{"compound": "clean (100) surface of TiN", "system": "reaction MoOCl4 → MoOCl3* + Cl* at a full inhibitor layer of butanethiol (bound by BuSH → C4H9S* + ½ H2; 5.6 per nm²), less one molecule per cell,, 1.78 nm² cell, gas at 10 Pa", "method": "transition-state theory on optB88-vdW//r2SCAN+rVV10", "remark": "not checked against measurements; from a constrained structure, not a true saddle; other bonds change too; the inhibitors move aside, over an unknown barrier; the reference layer relaxed to a lower form; the top may be a constrained point on the way into the layer; with estimated vibrations", "log10 of the back-reaction rate constant in s⁻¹ at 400 °C": 7.5}
{"compound": "pristine W(110)", "system": "reaction MoOCl4 → MoOCl3* + Cl* at a full inhibitor layer of butanethiol (bound by BuSH → C4H9S* + ½ H2; 6.1 per nm²), 1.48 nm² cell, gas at 10 Pa", "method": "transition-state theory on rev-vdW-DF2//r2SCAN+rVV10", "remark": "not checked against measurements; each molecule is taken to wait as the bound ion; from a constrained structure, not a true saddle; the inhibitors move aside, over an unknown barrier; the top may be a constrained point on the way into the layer; with estimated vibrations", "log10 of the back-reaction rate constant in s⁻¹ at 400 °C": 0.6}
{"compound": "pristine Cu(111)", "system": "reaction C8H17S* + H2O → OctSH + OH* at a full inhibitor layer of 1-octanethiol (bound by OctSH → C8H17S* + ½ H2; 6.1 per nm²), 1.48 nm² cell, gas at 10 Pa", "method": "transition-state theory on r2SCAN+rVV10", "remark": "this method missed its lab check on layers' densities and losses; a higher saddle may lie on the way; a lower path may exist", "log10 of the back-reaction rate constant in s⁻¹ at 250 °C": 10.2, "log10 γ (γ = reaction probability per collision) at 250 °C": -18.2}
{"compound": "OH-terminated amorphous HfO2 (6.7 OH nm⁻²)", "system": "reaction MoCl5 → MoCl4* + Cl* at a full inhibitor layer of acetylacetone (enol) (bound by Hacac + OH* → C5H7O2* + H2O; 3.3 per nm²), less one molecule per cell,, 1.19 nm² cell, gas at 10 Pa", "method": "transition-state theory on HSE06-D3(BJ)//r2SCAN+rVV10", "remark": "not checked against measurements; from a constrained structure, not a true saddle; one patch of a glass that a learned potential made; other bonds change too; the inhibitors move aside, over an unknown barrier; the top may be a constrained point on the way into the layer; with estimated vibrations", "log10 of the back-reaction rate constant in s⁻¹ at 400 °C": 1.6}